Computed values

Crystal	Case	Theory	Remark	Result
reaction [ReO3(OH)(H2O)] + C2H2O4 ⇌ [ReO3(C2HO4)(H2O)2] in aqueous solution	ligand, in any protonation state: oxalate	DLPNO-CCSD(T)/CBS//B3LYP-D4 plus ωB97M-V/SMD solvation with no outer waters	not checked against measurements, and ωB97M-V/SMD's mean absolute error on binding constants is 9.3 log units	log10 of the equilibrium constant at 25 °C -2.3
C6H6O binding to [Zr(OH)2(H2O)6]²⁺ in water (giving [Zr(C6H5O)(OH)(H2O)6]²⁺ + H2O)	ligand, in any protonation state: phenolate	PBE0-D3(BJ)/SMD//B3LYP-D4 with no outer waters	not checked against measurements, and ωB97M-V/SMD's mean absolute error on binding constants is 9.3 log units	log10 of the equilibrium constant at 25 °C 1.6
reaction [Hf(OH)6]²⁻ + C6H6O3 ⇌ [Hf(C6H5O3)(OH)5]²⁻ + H2O in aqueous solution	ligand, in any protonation state: maltolate	ωB97M-V/SMD//B3LYP-D4 with 12 explicit outer waters	not checked against measurements, and ωB97M-V/SMD's mean absolute error on binding constants is 2.5 log units; a structure keeps a stray imaginary mode	log10 of the equilibrium constant at 25 °C 4.8; standard Gibbs energy of reaction at 25 °C -27.5 kJ/mol
[Ge(HPO4)(OH)4]²⁻(aq) + H3PO4(aq) ⇌ [Ge(HPO4)(H2PO4)(OH)3(H2O)]²⁻(aq)	ligand, in any protonation state: phosphate	PBE0-D3(BJ)/SMD//B3LYP-D4 with no outer waters	not checked against measurements, and ωB97M-V/SMD's mean absolute error on binding constants is 9.3 log units	log10 of the equilibrium constant at 25 °C 7.6
aqueous speciation reaction [TeO(OH)2(H2O)] + H4SiO4 = [Te(H3SiO4)(OH)3] + H2O	ligand, in any protonation state: silicate	PBE0-D3(BJ)/SMD//B3LYP-D4 with no outer waters	not checked against measurements, and ωB97M-V/SMD's mean absolute error on binding constants is 9.3 log units	log10 of the equilibrium constant at 25 °C 0.8
aqueous speciation reaction [Hf(OH)4(H2O)2] + C6H5NO2 = [Hf(C6H4NO2)(OH)3(H2O)2] + H2O	ligand, in any protonation state: picolinate	r2SCAN-D4/SMD//B3LYP-D4 with no outer waters	not checked against measurements, and ωB97M-V/SMD's mean absolute error on binding constants is 9.3 log units	log10 of the equilibrium constant at 25 °C 5.1
Zr(OH)4(H2O)2 + C4H6O5 = Zr(C4H4O5)(OH)2(H2O)2 + 2 H2O (aqueous)	ligand, in any protonation state: L-malate	ωB97M-V/SMD//B3LYP-D4 with no outer waters	not checked against measurements, and ωB97M-V/SMD's mean absolute error on binding constants is 9.3 log units	log10 of the equilibrium constant at 25 °C 10.0; standard Gibbs energy of reaction at 25 °C -56.8 kJ/mol
aqueous reaction [TeO(C2H4NO2)(OH)4]⁻ + C2H5NO2 → [TeO2(C2H4NO2)2(OH)]⁻ + 2 H2O	ligand, in any protonation state: glycinate	PBE0-D3(BJ)/SMD//B3LYP-D4 with no outer waters	not checked against measurements, and ωB97M-V/SMD's mean absolute error on binding constants is 9.3 log units	log10 of the equilibrium constant at 25 °C -5.9
aqueous speciation reaction [TaO(OH)3(H2O)2] + C5H9NO4 = [Ta(C5H8NO4)(OH)4(H2O)] + H2O	ligand, in any protonation state: L-glutamate	r2SCAN-D4/SMD//B3LYP-D4 with 12 explicit outer waters	not checked against measurements, and ωB97M-V/SMD's mean absolute error on binding constants is 2.5 log units	log10 of the equilibrium constant at 25 °C 1.0
[NbO(O2)2(H2O)2]⁻ + H2O2 = [Nb(O2)3(H2O)2]⁻ + H2O (aqueous)	ligand, in any protonation state: peroxide	ωB97M-V/C-PCM//B3LYP-D4 with no outer waters	not checked against measurements, and ωB97M-V/SMD's mean absolute error on binding constants is 9.3 log units	log10 of the equilibrium constant at 25 °C 3.9
Zr(OH)4(H2O)2 + C6H5NO2 = Zr(C6H4NO2)(OH)3(H2O) + 2 H2O (aqueous)	ligand, in any protonation state: picolinate	LC-ωPBE-D3(BJ)/SMD//B3LYP-D4 with no outer waters	not checked against measurements, and ωB97M-V/SMD's mean absolute error on binding constants is 9.3 log units	log10 of the equilibrium constant at 25 °C 10.1
the aqueous equilibrium [WO2(OH)2(H2O)2] + C2H4O2 ⇌ [WO2(C2H3O2)(OH)(H2O)2] + H2O	ligand, in any protonation state: acetate	LC-ωPBE-D3(BJ)/SMD//B3LYP-D4 with no outer waters	not checked against measurements, and ωB97M-V/SMD's mean absolute error on binding constants is 9.3 log units	log10 of the equilibrium constant at 25 °C -0.6
aqueous speciation reaction [TeO(OH)2(H2O)2] + H3PO4 = [Te(H2PO4)(OH)3(H2O)] + H2O	ligand, in any protonation state: phosphate	ωB97M-V/SMD//B3LYP-D4 with 12 explicit outer waters	not checked against measurements, and ωB97M-V/SMD's mean absolute error on binding constants is 2.5 log units	log10 of the equilibrium constant at 25 °C 0.2; standard Gibbs energy of reaction at 25 °C -1.1 kJ/mol
reaction [Ge(OH)6]²⁻ + C7H6O3 ⇌ [Ge(C7H4O3)(OH)4]²⁻ + 2 H2O in aqueous solution	ligand, in any protonation state: salicylate	r2SCAN-D4/SMD//B3LYP-D4 with 12 explicit outer waters	not checked against measurements, and ωB97M-V/SMD's mean absolute error on binding constants is 2.5 log units	log10 of the equilibrium constant at 25 °C 10.9
C6H5NO2 binding to [TiO(H2O)5]²⁺ in water (giving [TiO(C6H5NO2)(H2O)4]²⁺ + H2O)	ligand, in any protonation state: picolinate	PBE0-D3(BJ)/SMD//B3LYP-D4 with no outer waters	not checked against measurements, and ωB97M-V/SMD's mean absolute error on binding constants is 9.3 log units	log10 of the equilibrium constant at 25 °C 4.7
[Ta(C2O4)(OH)4]⁻ + C2H2O4 = [Ta(C2O4)2(OH)2(H2O)]⁻ + H2O (aqueous)	ligand, in any protonation state: oxalate	PBE0-D3(BJ)/SMD//B3LYP-D4 with no outer waters	not checked against measurements, and ωB97M-V/SMD's mean absolute error on binding constants is 9.3 log units	log10 of the equilibrium constant at 25 °C 5.5
C2H4O3 binding to [TiO(H2O)5]²⁺ in water (giving [Ti(C2H3O3)(OH)(H2O)4]²⁺ + H2O)	ligand, in any protonation state: glycolate	LC-ωPBE-D3(BJ)/SMD//B3LYP-D4 with no outer waters	not checked against measurements, and ωB97M-V/SMD's mean absolute error on binding constants is 9.3 log units	log10 of the equilibrium constant at 25 °C -2.0
aqueous reaction [Ge(OH)5]⁻ + C3H6O3 → [Ge(C3H4O3)(OH)3]⁻ + 2 H2O	ligand, in any protonation state: L-lactate	ωB97M-V/SMD//B3LYP-D4 with no outer waters	not checked against measurements, and ωB97M-V/SMD's mean absolute error on binding constants is 9.3 log units	log10 of the equilibrium constant at 25 °C 11.6; standard Gibbs energy of reaction at 25 °C -66.0 kJ/mol
C6H6O binding to [TiO(H2O)5]²⁺ in water (giving [Ti(C6H5O)(OH)(H2O)4]²⁺ + H2O)	ligand, in any protonation state: phenolate	LC-ωPBE-D3(BJ)/SMD//B3LYP-D4 with no outer waters	not checked against measurements, and ωB97M-V/SMD's mean absolute error on binding constants is 9.3 log units	log10 of the equilibrium constant at 25 °C -3.8
the aqueous equilibrium [MoO(OH)3(H2O)] + HSO4⁻ + H⁺ ⇌ [MoO(SO4)(OH)(H2O)3]	ligand, in any protonation state: sulfate	PBE0-D3(BJ)/SMD//B3LYP-D4 with 12 explicit outer waters	not checked against measurements, and ωB97M-V/SMD's mean absolute error on binding constants is 2.5 log units	log10 of the equilibrium constant at 25 °C 3.8
the aqueous equilibrium [TeO(OH)2(H2O)] + C2H4O2 ⇌ [Te(C2H3O2)(OH)3(H2O)]	ligand, in any protonation state: acetate	DLPNO-CCSD(T)/CBS//B3LYP-D4 plus ωB97M-V/SMD solvation with no outer waters	not checked against measurements, and ωB97M-V/SMD's mean absolute error on binding constants is 9.3 log units	log10 of the equilibrium constant at 25 °C -0.8
[WO3(H2SiO4)(H2O)]²⁻(aq) + H4SiO4(aq) ⇌ [WO2(H2SiO4)(H3SiO4)(OH)(H2O)]²⁻(aq)	ligand, in any protonation state: silicate	ωB97M-V/SMD//B3LYP-D4 with 12 explicit outer waters	not checked against measurements, and ωB97M-V/SMD's mean absolute error on binding constants is 2.5 log units	log10 of the equilibrium constant at 25 °C 3.9; standard Gibbs energy of reaction at 25 °C -22.4 kJ/mol
reaction [Ge(OH)6]²⁻ + C6H6O3 ⇌ [Ge(C6H5O3)(OH)5]²⁻ + H2O in aqueous solution	ligand, in any protonation state: maltolate	r2SCAN-D4/SMD//B3LYP-D4 with 12 explicit outer waters	not checked against measurements, and ωB97M-V/SMD's mean absolute error on binding constants is 2.5 log units	log10 of the equilibrium constant at 25 °C 3.3
reaction [Si(C2O4)2(OH)2]²⁻ + C2H2O4 ⇌ [Si(C2O4)3]²⁻ + 2 H2O in aqueous solution	ligand, in any protonation state: oxalate	ωB97M-V/C-PCM//B3LYP-D4 with no outer waters	not checked against measurements, and ωB97M-V/SMD's mean absolute error on binding constants is 9.3 log units	log10 of the equilibrium constant at 25 °C 12.3
Zr(OH)4(H2O)2 + C4H4O4 = Zr(C4H2O4)(OH)2(H2O)2 + 2 H2O (aqueous)	ligand, in any protonation state: maleate	ωB97M-V/SMD//B3LYP-D4 with 12 explicit outer waters	not checked against measurements, and ωB97M-V/SMD's mean absolute error on binding constants is 2.5 log units	log10 of the equilibrium constant at 25 °C 8.2; standard Gibbs energy of reaction at 25 °C -46.9 kJ/mol